{"compound": "MgHg2Te3", "space_group": "Cc", "system": "Br substituting for Te (site 1 of 3), 1 in 18", "method": "TM", "remark": "doubtful: it includes the strain energy of another functional's geometry", "substitution energy E_sub [eV]": -0.06}
{"compound": "Ag2Al5Cu5", "space_group": "P3m1, trigonal", "system": "Ni_Ag center (next to 9 Ag and 3 Cu), site fraction 1/8", "method": "HSE06", "substitution energy E_sub [eV]": 0.57}
{"compound": "Al6CaPd4", "space_group": "P-6m2, hexagonal", "system": "Ni_Pd center (9-fold site), site fraction 1/12", "method": "HSE06", "remark": "doubtful: it includes the strain energy of another functional's geometry", "substitution energy E_sub [eV]": 0.51}
{"compound": "4H-SZn", "system": "Sn_Zn center (site 2 of 2), site fraction 1/16", "method": "PET-OMat-S (machine-learned potential)", "substitution energy E_sub [eV]": 2.16}
{"compound": "GeHf2O8Si", "space_group": "Cmm2, orthorhombic", "system": "In_Si center, site fraction 1/4", "method": "r2SCAN+D3(BJ)-ATM", "substitution energy E_sub [eV]": 4.68}
{"compound": "Ta2NbW3C6", "space_group": "Cm", "system": "Mo substituting for W (site 2 of 3), 1 in 6", "method": "LDA", "remark": "doubtful: it includes the strain energy of another functional's geometry", "substitution energy E_sub [eV]": 0.00}
{"compound": "S6TaW2", "space_group": "Cm, monoclinic", "system": "P_S center (site 1 of 6), site fraction 1/30", "method": "rVV10", "substitution energy E_sub [eV]": 1.81}
{"compound": "CaTi2O4", "space_group": "Cmcm", "system": "Mg substituting for Ca, 1 in 6", "method": "PET-MAD-S 1.6 (machine-learned potential)", "substitution energy E_sub [eV]": 1.40}
{"compound": "AuY3Zn2", "space_group": "P-3m1, trigonal", "system": "Cd_Au center, site fraction 1/6", "method": "BEEF-vdW", "remark": "doubtful: it includes the strain energy of another functional's geometry", "substitution energy E_sub [eV]": 1.07}
{"compound": "WC-type TeZr", "system": "Hf_Zr center, site fraction 1/18", "method": "PBEsol", "substitution energy E_sub [eV]": 0.49}
{"compound": "BaO3RhSr", "space_group": "C2/m, monoclinic", "system": "S_O center (site 2 of 3), site fraction 1/18", "method": "SevenNet-l3i5 (machine-learned potential)", "substitution energy E_sub [eV]": 1.98}
{"compound": "GeNiPd", "space_group": "P4/nmm, tetragonal", "system": "As_Ni center, site fraction 1/8", "method": "PBEsol", "substitution energy E_sub [eV]": 3.12}
{"compound": "AsInS3", "space_group": "Pnma, orthorhombic", "system": "Bi_As center, site fraction 1/8", "method": "r2SCAN+D3(BJ)", "substitution energy E_sub [eV]": -1.03}
{"compound": "hexagonal GaO3Y", "space_group": "P63cm, hexagonal", "system": "Ta_Ga center, site fraction 1/6", "method": "r2SCAN+rVV10", "remark": "doubtful: it includes the strain energy of another functional's geometry", "substitution energy E_sub [eV]": -0.52}
{"compound": "Ba2Ga4PdPt3", "space_group": "C222, orthorhombic", "system": "Ge_Ga center (site 3 of 3), site fraction 1/12", "method": "r2SCAN", "substitution energy E_sub [eV]": 0.13}
{"compound": "Au2CaPd3", "space_group": "P6/mmm, hexagonal", "system": "La_Ca center, site fraction 1/6", "method": "PBEsol", "substitution energy E_sub [eV]": -1.12}
{"compound": "IrNb", "space_group": "Pmma, orthorhombic", "system": "Hf_Nb center (site 1 of 2), site fraction 1/12", "method": "r2SCAN+SOC", "substitution energy E_sub [eV]": -0.43}
{"compound": "MgPd5", "space_group": "R32, rhombohedral", "system": "Ag_Pd center (next to 2 Mg and 10 Pd), site fraction 1/20", "method": "r2SCAN", "substitution energy E_sub [eV]": 0.04}
{"compound": "Cu2Nb", "space_group": "P6/mmm, hexagonal", "system": "Mo_Nb center, site fraction 1/12", "method": "r2SCAN+rVV10", "remark": "doubtful", "substitution energy E_sub [eV]": 0.96}
{"compound": "NbRh", "space_group": "Pmma, orthorhombic", "system": "Cd_Rh center (site 1 of 2), site fraction 1/12", "method": "r2SCAN+rVV10", "substitution energy E_sub [eV]": 1.71}
{"compound": "Pd2TiV5", "space_group": "P-4m2, tetragonal", "system": "Sc_Ti center, site fraction 1/4", "method": "HSE06", "substitution energy E_sub [eV]": 0.83}
{"compound": "Ge2Si5Sn5", "space_group": "P1, triclinic", "system": "Ga_Sn center (site 1 of 5), site fraction 1/10", "method": "SevenNet-l3i5 (machine-learned potential)", "substitution energy E_sub [eV]": -0.33}
{"compound": "I6LaNaTl2", "space_group": "R3, rhombohedral", "system": "Zn_Na center, site fraction 1/4", "method": "HSE06", "substitution energy E_sub [eV]": 2.89}
{"compound": "Ti2Nb5Mo", "space_group": "I4/mmm", "system": "Hf substituting for Nb (14-fold site), 1 in 20", "method": "SevenNet-l3i5 (machine-learned potential)", "substitution energy E_sub [eV]": 0.14}
{"compound": "Hg3Se4Sn", "space_group": "I-42m, tetragonal", "system": "Cu_Sn center, site fraction 1/4", "method": "r2SCAN", "substitution energy E_sub [eV]": -0.61}
{"compound": "BaMgS4Si", "space_group": "P21/m, monoclinic", "system": "Cs_Ba center, site fraction 1/4", "method": "PBEsol", "substitution energy E_sub [eV]": 2.75}
{"compound": "Si6TaV2", "space_group": "C222, orthorhombic", "system": "W_Ta center, site fraction 1/4", "method": "PET-OMAD-S (machine-learned potential)", "substitution energy E_sub [eV]": 0.29}
{"compound": "Ga7Te10", "space_group": "R32, rhombohedral", "system": "Al_Te center (site 1 of 5), site fraction 1/20", "method": "HSE06", "remark": "doubtful: it includes the strain energy of another functional's geometry", "substitution energy E_sub [eV]": 2.91}
{"compound": "Ge3N8SiZr2", "space_group": "R3m, rhombohedral", "system": "Sn_Si center, site fraction 1/4", "method": "PET-OMat-S (machine-learned potential)", "substitution energy E_sub [eV]": 2.01}
{"compound": "C4Ge3Si", "space_group": "Cm, monoclinic", "system": "Sn_C center (site 3 of 3), site fraction 1/16", "method": "WC", "remark": "doubtful: it includes the strain energy of another functional's geometry", "substitution energy E_sub [eV]": 2.29}
{"compound": "A15 Mo3Sn", "space_group": "Pm-3n", "system": "Lu substituting for Sn, 1 in 8", "method": "MACE-MPA-0 (machine-learned potential)", "substitution energy E_sub [eV]": 1.12}
{"compound": "PdSe2", "space_group": "Pa-3", "system": "V substituting for Pd, 1 in 8", "method": "LDA", "remark": "doubtful: it includes the strain energy of another functional's geometry", "substitution energy E_sub [eV]": -1.11}